Simulation summary

According to ωB97M-V//ωB97X-D3(BJ), gaseous MoO2Cl(NH2) (name: amidochlorodioxomolybdenum) (remark: not checked against measurements) has a vertical ionization energy of 10.95 eV, an adiabatic ionization energy of 10.36 eV and a vertical electron affinity of 0.95 eV.
At the B2GP-PLYP-D3(BJ)//ωB97X-D3(BJ) level, gaseous CoCl2(SMe2) (name: dichloro(dimethyl sulfide)cobalt) (remark: not checked against measurements) shows a vertical ionization energy of 9.27 eV, a vertical electron affinity of 1.93 eV, an adiabatic electron affinity of 2.03 eV and an anion vertical detachment energy of 2.15 eV.
According to PBE0-D3(BJ)//ωB97X-D3(BJ), gaseous SnBr3I (name: tribromoiodotin) (remark: not checked against measurements) has a vertical ionization energy of 9.92 eV, an adiabatic ionization energy of 9.61 eV and an adiabatic electron affinity of 2.73 eV.
According to CCSD(T)//ωB97X-D3(BJ), gaseous SnH2Br2 (name: dibromodihydridotin) (remark: not checked against measurements) has a vertical ionization energy of 10.64 eV, an adiabatic ionization energy of 10.02 eV, a vertical electron affinity of 0.07 eV, an adiabatic electron affinity of 1.51 eV and an anion vertical detachment energy of 2.97 eV.
At the PBE0-D3(BJ)//ωB97X-D3(BJ) level, gaseous GaCpMe2 (name: (cyclopentadienyl)dimethylgallium) (remark: not checked against measurements) shows a vertical ionization energy of 8.19 eV, an adiabatic ionization energy of 7.65 eV, an adiabatic electron affinity (the anion is rearranged) of 0.15 eV and an anion vertical detachment energy (the anion is rearranged) of 1.18 eV.
According to B2GP-PLYP-D3(BJ)//ωB97X-D3(BJ), gaseous Pt(OH)2 (name: dihydroxoplatinum) (remark: not checked against measurements; a ground state's spin is unsure) has a vertical ionization energy of 10.07 eV, an adiabatic ionization energy of 9.49 eV, a vertical electron affinity of 2.33 eV and an adiabatic electron affinity of 2.57 eV.
According to B2GP-PLYP-D3(BJ)//ωB97X-D3(BJ), gaseous SnClI3 (name: chlorotriiodotin) (remark: not checked against measurements) has a vertical ionization energy of 9.75 eV, an adiabatic ionization energy of 9.31 eV and an adiabatic electron affinity of 2.74 eV.
At the ωB97M-V//ωB97X-D3(BJ) level, gaseous GaHI (name: hydridoiodogallium) (remark: not checked against measurements) shows a vertical ionization energy of 8.15 eV, an adiabatic ionization energy of 7.18 eV and an adiabatic electron affinity of 2.23 eV.
At the r2SCAN-D4//ωB97X-D3(BJ) level, gaseous BF2Br (name: bromodifluoroborane) (remark: this method's mean absolute error is over its lab check's limit) shows a vertical ionization energy of 11.66 eV.
At the B2GP-PLYP-D3(BJ)//ωB97X-D3(BJ) level, gaseous SnMe3Ph (name: trimethyl(phenyl)tin) (remark: not checked against measurements) shows a vertical ionization energy of 8.85 eV and an adiabatic ionization energy of 8.41 eV.
At the CCSD(T)//ωB97X-D3(BJ) level, gaseous CuCl(N2) (name: chloro(dinitrogen)copper) (remark: not checked against measurements) shows a vertical ionization energy of 10.01 eV, an adiabatic ionization energy of 10.05 eV, a vertical electron affinity of -0.10 eV, an adiabatic electron affinity of 0.34 eV and an anion vertical detachment energy of 0.91 eV.
At the CCSD(T)//ωB97X-D3(BJ) level, gaseous CdMe (name: methylcadmium) (remark: not checked against measurements) shows a vertical ionization energy of 7.10 eV, an adiabatic ionization energy of 7.05 eV, a vertical electron affinity of 0.88 eV, an adiabatic electron affinity of 0.98 eV and an anion vertical detachment energy of 1.02 eV.
According to B2GP-PLYP-D3(BJ)//ωB97X-D3(BJ), gaseous GeH3Et (name: ethylgermane) (remark: not checked against measurements) has a vertical ionization energy of 10.52 eV and an adiabatic ionization energy of 9.38 eV.
According to PBE0-D3(BJ)//ωB97X-D3(BJ), gaseous InClI (name: chloroiodoindium) (remark: not checked against measurements) has a vertical ionization energy of 8.54 eV, an adiabatic ionization energy of 7.74 eV and an adiabatic electron affinity of 3.20 eV.
At the B2GP-PLYP-D3(BJ)//ωB97X-D3(BJ) level, gaseous NiH(acac) (name: (acetylacetonato)hydridonickel) (remark: not checked against measurements) shows a vertical ionization energy of 8.91 eV, a vertical electron affinity of 1.33 eV, an adiabatic electron affinity of 1.74 eV and an anion vertical detachment energy of 1.94 eV.
At the r2SCAN-D4//ωB97X-D3(BJ) level, gaseous Hf(OH)4 (name: tetrahydroxohafnium) (remark: not checked against measurements) shows a vertical ionization energy of 10.05 eV and an adiabatic ionization energy of 10.09 eV.
According to CCSD(T)//ωB97X-D3(BJ), gaseous CH3CO (name: acetyl radical) (remark: not checked against measurements) has a vertical ionization energy of 8.27 eV and an anion vertical detachment energy of 0.68 eV.
According to ωB97M-V//ωB97X-D3(BJ), gaseous Ag(MeCp) (name: (methylcyclopentadienyl)silver) (remark: not checked against measurements) has a vertical ionization energy of 7.18 eV, an adiabatic ionization energy (the cation is rearranged) of 6.79 eV, a vertical electron affinity of 1.02 eV, an adiabatic electron affinity of 1.21 eV and an anion vertical detachment energy of 1.39 eV.
At the r2SCAN-D4//ωB97X-D3(BJ) level, gaseous HfOF (name: fluorooxohafnium) (remark: not checked against measurements) shows a vertical ionization energy of 7.97 eV, an adiabatic ionization energy of 7.84 eV, a vertical electron affinity of 1.58 eV, an adiabatic electron affinity of 1.58 eV and an anion vertical detachment energy of 1.69 eV.
According to ωB97M-V//ωB97X-D3(BJ), gaseous MnH (name: manganese monohydride) (remark: not checked against measurements; a ground state's spin is unsure) has a vertical ionization energy of 7.06 eV, an adiabatic ionization energy of 6.97 eV, a vertical electron affinity of 0.90 eV and an adiabatic electron affinity of 0.93 eV.
At the CCSD(T)//ωB97X-D3(BJ) level, gaseous TeO2F (name: fluorodioxotellurium) (remark: not checked against measurements) shows a vertical ionization energy of 11.28 eV, an adiabatic ionization energy (the cation is rearranged) of 9.89 eV, a vertical electron affinity of 4.12 eV and an anion vertical detachment energy of 4.53 eV.
At the CCSD(T)//ωB97X-D3(BJ) level, gaseous MoClBr (name: bromochloromolybdenum) (remark: not checked against measurements) shows a vertical ionization energy of 8.65 eV, an adiabatic ionization energy of 8.52 eV, a vertical electron affinity of 1.86 eV, an adiabatic electron affinity of 2.57 eV and an anion vertical detachment energy of 2.82 eV.
According to B2GP-PLYP-D3(BJ)//ωB97X-D3(BJ), gaseous GeF3Cl (name: chlorotrifluorogermane) has a vertical ionization energy of 13.39 eV.
According to B2GP-PLYP-D3(BJ)//ωB97X-D3(BJ), gaseous MgMe(OH) (name: hydroxo(methyl)magnesium) (remark: not checked against measurements) has a vertical ionization energy of 9.70 eV, an adiabatic ionization energy of 8.92 eV, an adiabatic electron affinity of 0.13 eV and an anion vertical detachment energy of 0.57 eV.
According to PBE0-D3(BJ)//ωB97X-D3(BJ), gaseous RhMe(CO) (name: carbonyl(methyl)rhodium) (remark: not checked against measurements) has a vertical ionization energy of 7.84 eV, an adiabatic ionization energy of 7.77 eV, a vertical electron affinity of 0.42 eV, an adiabatic electron affinity of 1.32 eV and an anion vertical detachment energy of 2.01 eV.
At the ωB97M-V//ωB97X-D3(BJ) level, gaseous AuI (name: gold monoiodide) (remark: not checked against measurements; includes a large, rough spin-orbit shift) shows a vertical ionization energy of 8.92 eV and an adiabatic ionization energy of 8.92 eV.
According to r2SCAN-D4//ωB97X-D3(BJ), gaseous Ge(OH)(hfac) (name: (hexafluoroacetylacetonato)(hydroxo)germanium) (remark: not checked against measurements) has a vertical ionization energy of 9.54 eV, an adiabatic ionization energy of 8.92 eV, a vertical electron affinity of 1.51 eV, an adiabatic electron affinity of 2.27 eV and an anion vertical detachment energy of 2.79 eV.
At the B2GP-PLYP-D3(BJ)//ωB97X-D3(BJ) level, gaseous SiH2(OiPr) (name: dihydrido(isopropoxo)silicon) (remark: not checked against measurements) shows a vertical ionization energy of 7.78 eV, an adiabatic ionization energy of 6.71 eV, a vertical electron affinity of 0.43 eV, an adiabatic electron affinity of 1.17 eV and an anion vertical detachment energy of 1.90 eV.
At the CCSD(T)//ωB97X-D3(BJ) level, gaseous GeMe(NH2)2 (name: diamido(methyl)germanium) (remark: not checked against measurements) shows a vertical ionization energy of 6.98 eV, an adiabatic ionization energy of 5.86 eV, a vertical electron affinity of 0.69 eV, an adiabatic electron affinity of 1.43 eV and an anion vertical detachment energy of 2.33 eV.
At the r2SCAN-D4//ωB97X-D3(BJ) level, gaseous AlH3(NEtMe2) (name: (ethyldimethylamine)trihydridoaluminium (DMEAA)) (remark: not checked against measurements) shows a vertical ionization energy of 9.27 eV and an adiabatic ionization energy of 8.24 eV.
At the PBE0-D3(BJ)//ωB97X-D3(BJ) level, gaseous HfCl(OEt) (name: chloro(ethoxo)hafnium) (remark: not checked against measurements; the spin-orbit correction may lower a closed shell slightly too much) shows a vertical ionization energy of 7.13 eV, an adiabatic ionization energy of 6.54 eV, a vertical electron affinity of 0.68 eV and an adiabatic electron affinity of 0.80 eV.
According to ωB97M-V//ωB97X-D3(BJ), gaseous ZrOCl (name: chlorooxozirconium) (remark: not checked against measurements) has a vertical ionization energy of 7.22 eV, an adiabatic ionization energy of 7.13 eV and a vertical electron affinity of 1.49 eV.